First-principles data

Crystal	Space group	Case	Method	Remark	Result
wurtzite aluminum nitride	-	Se_{N}, charge 0, spin 1/2, about Cs symmetry, nucleus: Al with 4 N at 1.86 to 1.90 Å, 4.96 Å from the atom with the most spin, mean of 2 alike	HSE06 hybrid DFT	the sign means little, as η is near 1	quadrupole coupling constant CQ(²⁷Al) 2.33 MHz; nuclear quadrupole coupling asymmetry η 0.97
wurtzite gallium nitride	-	(Ca_{Ga} + Ca_{Ga}) complex, most favourable atomic arrangement for each defect charge	r2SCAN meta-GGA	the pair may not be bound; not checked against measurements	transition level ε(2-/-) measured from the VBM 0.80 eV; dε(-1/-2)/dP, referenced to the VBM 3 meV/GPa; pressure dependence of the (-1/-2) level depth below EC, d(EC − ET)/dP 33 meV/GPa
SiH3CH2CHCH2* → SiH2CH2CHCH2* + H* on the Ni/Si-terminated NiSi(010) surface (lattice parameters b < a < c)	-	-	r2SCAN+rVV10//rev-vdW-DF2	the same calculation in rev-vdW-DF2 missed its lab check	transition-state energy relative to the adsorbed reactant 0.17 eV; ETS relative to the gas-phase reactant -3.02 eV
antipolar orthorhombic (Pbca) ZrO2 with Sc on 12.5% of the cation sites and compensating vacancies on 3.12% of the O sites	-	clamped to the polar phase's (111) plane at 0% biaxial strain, in its own lowest orientation, one quasi-random Zr28Sc4O62 cell	DFT-LDA	not checked against measurements; the polar phase is strongly distorted	relative energy with respect to the ferroelectric Pca2_1 film -1.3 meV per formula unit
3C-silicon carbide	F-43m	diffusion of interstitial Co, path: the lowest for long-range travel, charge +1	HSE06 hybrid DFT	not checked against measurements	migration barrier 2.16 eV; pressure derivative of the migration barrier, dE_m/dP 3.3 Å^3; dE_m/dε for in-plane biaxial strain, (001) plane (ε > 0 in tension, min. over orientations) -95 meV/%; dE_m/dε for in-plane biaxial strain, (001) plane (ε > 0 in tension, max. over orientations) -34 meV/%; smallest signed change in migration barrier per unit tensile strain over all orientations, uniaxial stress along [110] -116 meV/%; max. dE_m/dε over orientations (uniaxial stress ∥ [110], tensile ε > 0) 49 meV/%
amorphous 2:3:1 indium-gallium-zinc oxide	-	O atom (bonded to 3 In; to 3 In and 1 Ga without the defect; 2.78 Å from the defect) at an O vacancy (charge +2; the missing O was bonded to 1 In and 2 Ga; nearest metals Ga at 1.9 Å, In at 2.0 Å, Ga at 2.2 Å, In at 2.9 Å and Ga at 3.6 Å)	r2SCAN meta-GGA	not checked against measurements; a learned potential made the glass; includes a lasting rearrangement of the glass; without the cell's charged background, about 0.2 eV higher per unit of positive charge; with the core hole its sign may differ	initial-state oxygen 1s core-electron binding energy minus its mean value in the film without defects -0.10 eV; initial-state chemical shift of the O 1s XPS binding energy from the same atom's defect-free value -0.12 eV
amorphous SiO2 with 4.1 F per nm²	-	O atom (bonded to H and P; donating an H bond to F) of intact adsorbed BuPO3H2, coverage 0.69 per nm²	r2SCAN on r2SCAN+rVV10 geometries	one small patch, and a learned potential made the glass; the surface is metastable, as it has a lower form	ground-state q_Bader(O) -1.43 e; O Bader charge (core-hole state, incl. hole charge) -0.99 e; ΔN_Bader of the adsorbate (core-hole state minus ground state, overestimates charge transfer) 0.10
orthorhombic hafnium oxide (HfO2)	Pca21	(Sc_{Hf} + V_{O}) complex, charge +2, spin 1/2, on the O site with 3 Hf at a mean 2.10 Å, about C1 symmetry, nucleus: Hf with 7 O at 2.03 to 2.24 Å, 2.24 Å from the atom with the most spin	r2SCAN on HSE06 geometries	the electron may be partly the host's own	Voronoi atomic spin population ρ -0.013 electrons
pristine Ru(0001)	-	ordered monolayer of the phosphonic acid C18H39O3P (R-PO(OH)2 → RPO3* + H2, R = octadecyl), coverage 4.54 molecules nm⁻², 2 per surface cell	optB88-vdW on rev-vdW-DF2 geometries	this kind of calculation missed its lab check; such changes were mostly too negative; noisy by about 0.05 eV	change in work function after coating (Δφ) -1.15 eV
crystalline AlSb (F-43m) containing 6.25 Te_Sb impurities per hundred Sb sites (1.1×10²¹ cm⁻³)	-	ordered neutral dopants, r2SCAN+rVV10 lattice parameters of the pristine host, spin-orbit coupling neglected	LAK on r2SCAN geometries	not checked against measurements	M_rms·V_cell for dopant scattering of electrons (q = 1.02 Å⁻¹, states 0.02 eV from Ec) 49 eV Å³
fluorinated α-Al2O3(0001) with 10.2×10¹⁴ F/cm²	-	reaction Al* + F* + HNMe2(g) → Al(NMe2)* + HF(g) at a top Al atom (originally bonded to 3 F and 3 O), 1.37 nm² supercell with the surface rebuilt	RPBE//r2SCAN+rVV10	not checked against measurements; the surface has many rebuilt forms, and lower ones may exist	reaction energy ΔE for taking up the ligand 0.41 eV
monoclinic yttrium aluminum nitride YAl3N4	Cm	Au_{Al}, chemically ordered alloy, 2a site, 4 N neighbors, mean bond length 1.96 Å	r2SCAN with HSE06 band edges	-	lowest thermodynamically stable charge state -2 e
Al diffusion along the Σ5 (001) twist grain boundary in fcc Cu	-	-	r2SCAN meta-GGA	this method missed its lab check	migration barrier of the Al_Cu–V_Cu complex in the [310] direction 0.37 eV
tetragonal tungsten disilicide (WSi2)	I4/mmm	diffusion of interstitial He	r2SCAN+rVV10 on rescaled r2SCAN geometries	not checked against measurements	classical energy barrier to three-dimensional migration (no ZPE) 1.46 eV; Em for 3D diffusion (incl. r2SCAN ZPE) 1.44 eV
hexagonal silicon (Si)	P63/mmc	hexagonal-diamond structure, in tension along [2-1-10], other stresses relaxed	r2SCAN meta-GGA	-	ΔV/V0 at 15% tensile strain 7.8 %; ΔV/V0 at 17.5% tensile strain 8.7 %; ΔV/V0 at 20% tensile strain 9.5 %; ΔV/V0 at 22.5% tensile strain 9.4 %; ΔV/V0 at 25% tensile strain 8.7 %; ΔV/V0 at 25.6% tensile strain 8.4 %
aqueous reaction of water with the SiO2 model cluster Si(OH)2F-OSiH3 that breaks the Si–O bond	-	associative route in pure H₂O, 4 explicit waters in addition to the reactants	ωB97M-V/C-PCM//B3LYP-D4	this method missed its lab check; the change with temperature is unreliable	decadic logarithm of the Eyring–Polanyi rate per bond in s⁻¹ at 80 °C in neat water 1.8; decadic logarithm of the Eyring–Polanyi rate per bond in s⁻¹ at 160 °C in neat water 1.8
amorphous 2:1:2 indium-gallium-zinc oxide	-	O atom (bonded to 1 In, 1 Ga and 2 Zn; 3.11 Å from the defect) at two interstitial H from a split H2 (charge 0; as one H on metal and a hydroxyl; the metals nearest to either H are In at 1.9 Å, Zn at 2.4 Å, Zn at 2.4 Å, Zn at 2.5 Å and Zn at 2.5 Å)	HSE06 on r2SCAN geometries	such values missed their lab check; a learned potential made the glass	C_Q(¹⁷O) 1.44 MHz
RuAl (CsCl structure) Σ3 (111)[1-10] STGB containing Sn substituted for Al	-	1.62 solute atoms/nm²	r2SCAN meta-GGA	-	min. Sn-Ru interatomic distance, d_min 2.71 Å; min. Sn-Al interatomic distance, d_min 3.16 Å; Q_Bader of solute Sn 0.59 e; expansion normal to the boundary relative to the clean boundary 0.07 Å
Mg3CdTe4	P-43m	Re on Mg's site, an ordered alloy	G₀W₀@r2SCAN + r2SCAN+rVV10 relaxation energies	spin-orbit coupling matters here, and is left out; less sure for a partly filled d or f shell; the host's gap may be too narrow; not converged with the cell's size; not checked against measurements	transition level ε(+/2+) measured from the VBM 0.92 eV
Cl-terminated Si0.5Ge0.5(100)-(2×1) (one Cl per dimer atom)	-	N atom (bonded to 2 C and Hf, and to Si of the surface) of intact adsorbed Hf(NMe2)4, at a coverage of 0.82/nm²	HSE06 ΔSCF on r2SCAN+rVV10 geometries	its lab check passed, but had no case like this; one random arrangement of the alloy; at best metastable, as a reacted form is lower	EB(N 1s) (adsorbate-free surface E_vac = 0, calibrated to one experimental line) 404.77 eV
the gas-phase ligand exchange Sc(Me-amd)Cp2 + Si2H6 → ScHCp2 + CH3NC(CH3)N(CH3)SiH2SiH3	-	Me-amd: N,N'-dimethylacetamidinate	ωB97M-V//ωB97X-D3(BJ)	-	ratio of the Eckart tunneling-corrected to the uncorrected rate constant for the highest TS at 100 °C 1; ratio of the Eckart tunneling-corrected to the uncorrected rate constant for the highest TS at 200 °C 1; ratio of the Eckart tunneling-corrected to the uncorrected rate constant for the highest TS at 300 °C 1; ratio of the Eckart tunneling-corrected to the uncorrected rate constant for the highest TS at 400 °C 1
β-Si3N4	P63/m	Hf on Si's site next to a vacancy of N, on the N site with 3 Si neighbours at a mean 1.74 Å, net spin 1 μB at charge -2 and 0 μB at charge -3	HSE06 hybrid DFT	such values missed their lab check	reorganization energy in charge state -2, from the optimized geometry of charge state -3 1.16 eV; HR factor, q = -2, starting at the q = -3 geometry 21; ħω_eff, charge state q = -2, along the -2/-3 configuration coordinate 48 meV; reorganization energy in charge state -3, from the optimized geometry of charge state -2 0.71 eV; HR factor, q = -3, starting at the q = -2 geometry 16; ħω_eff, charge state q = -3, along the -2/-3 configuration coordinate 35 meV
MgO	Fm-3m	B on Mg's site next to Li on Mg's site, in its lowest form at each charge	r2SCAN meta-GGA	the supercell may bias an open shell's anisotropy; not checked against measurements	lower bound over defect orientations of the formation energy change per unit tensile biaxial strain in the (001) plane, charge -1, Fermi level at VBM -25 meV/%; (dE_f/dε_∥)_max over orientations, (001) biaxial strain, tension positive, q = -1, EF = E_VBM 7 meV/%; minimum ∂E_form/∂ε over orientations, uniaxial tension along [110] with lateral relaxation, charge state -1, Fermi level at Ev -45 meV/%; maximum strain derivative of the defect formation energy over orientations, uniaxial tension along [110], charge state -1, Fermi level at the VBM 43 meV/%
tetragonal intermetallic Al3Hf	I4/mmm	free-standing [100] nanowire (d = 1.49 nm), D0₂₂ structure, 40 atoms per repeat, Al30Hf10, 300 K, current along the wire axis	PBEsol + non-self-consistent spin-orbit coupling on rescaled r2SCAN geometries	not checked against measurements; partly reconstructed from the ideal cut; functionals differ widely on its moments; run without spin, though it may be magnetic	Sharvin conductance 5.47 G₀; ballistic Landauer conductance per cross-sectional area G/A 0.245 ×10¹⁵ S/m²; ballistic conductance per unit area normalised by its bulk value 0.477; conductivity ratio σ/σ_bulk assuming equal, constant relaxation times 0.134
gaseous CF3OCH3	-	name: methyl trifluoromethyl ether	binary-encounter-Bethe (BEB) theory on G0W0 levels//ωB97X-D3(BJ)	not checked against measurements	electron-impact TICS at 200 eV 8.21 Å²; electron-impact TICS at 500 eV 5.34 Å²; electron-impact TICS at 1000 eV 3.38 Å²
amorphous oxide of In and Zn in the atomic ratio 1:2	-	O atom (neighbours Zn at 1.91 Å (which has 4 O), Zn at 1.94 Å (4 O), Zn at 1.97 Å (4 O), Zn at 2.01 Å (4 O)), non-defective cell, melt-quench realization 2, spectrum broadened by 1 eV, photon energies calibrated using the experimental ZnO peak	r2SCAN with half a core hole	not checked against measurements; a learned potential made the glass	σ_peak (O K-edge absorption, 1st of 3 peaks) 1.38 Mb; X-ray absorption cross-section σ at the 2nd of 3 O K-edge peaks 1.15 Mb; O K-edge absorption cross section at the 3rd of 3 peaks 0.57 Mb
Ge4Se3S	P-1	Sb on S's site, an ordered alloy	HSE06 hybrid DFT	-	r_min(Sb–Ge), charge state q = 0 2.70 Å; magnitude of the Sb displacement from its lattice site for defect charge 0 0.21 Å; r_min(Sb–Ge), charge state q = -1 2.69 Å; magnitude of the Sb displacement from its lattice site for defect charge -1 0.23 Å
homogeneous gas-phase protolytic reaction between PtClI(CO)2 and HI producing PtI2(CO)2 and HCl	-	-	PW6B95-D3(BJ)//ωB97X-D3(BJ)	the same calculation in ωB97M-V missed its lab check on activation energies	enthalpy barrier at 298 K with respect to the free reactants on the singlet potential energy surface 41.4 kJ mol⁻¹
Si–Ge bond oxidation reaction between SiH(GeH3)2-GeH3 (cluster representation of SiGe) and the aqueous H2O2/HCl system	-	3 additional explicit water molecules, 1 M preassociated etchant, single-step oxidation	B3LYP-D4/C-PCM	this method missed its lab check; ωB97M-V's barriers for Ge and SiGe are far above those from measured etch rates	G(top) − G(bottom) at 25 °C for the two points that set the ωB97M-V barrier 130.8 kJ mol⁻¹
non-polar orthorhombic (Pbcn) HfO2 with La on 12.5% of the cation sites and compensating vacancies on 3.12% of the O sites, with the dopants filling adjacent cation planes in turn, normal to the polar phase's b axis	-	variable-cell relaxation to zero stress, Hf28La4O62 supercell	r2SCAN+rVV10	-	volume per cation 36.52 Å^3
V2AlC	P63/mmc	Cl migration by the interstitial mechanism, in the fastest direction, within the (001) plane	r2SCAN+rVV10 + harmonic transition-state theory on rescaled r2SCAN geometries and vibrations	not checked against measurements; one saddle of the network is mostly a move of host atoms, with an assumed prefactor; most of the impurity would be trapped at vacancies, so a measured diffusivity would be lower	log10 diffusivity (m²/s, T = 100 °C) -31.7; log10 diffusivity (m²/s, T = 400 °C) -20.3; log10 diffusivity (m²/s, T = 800 °C) -15.0; Arrhenius activation energy Ea of diffusion at 400 °C 1.89 eV; log10 of the diffusion pre-exponential factor D0 (m²/s) at 400 °C -6.1
SiH3CH3* dissociating to CH3* + SiH3* on Si/Ti-terminated C54 TiSi2(131) in the a < b < c axis convention	-	-	harmonic transition-state theory on optB88-vdW//rev-vdW-DF2	the same calculation in rev-vdW-DF2 missed its lab check on barriers; a lower path, on which other bonds change too, may exist	log₁₀ of the forward rate constant kf (s⁻¹) at 200 °C -0.5; log₁₀ of the forward rate constant kf (s⁻¹) at 300 °C 1.7; log₁₀ of the forward rate constant kf (s⁻¹) at 400 °C 3.2; base-10 logarithm of the per-site reverse rate constant in s⁻¹ at 300 °C and unit coverages -0.8; log10 of the probability of reaction per surface impingement from the gas at 300 °C -5.3